Computed values

The (001) surface of CsOs2P2 (I4/mmm, No. 139) was studied in PBE, where its work function equals 1.16 eV.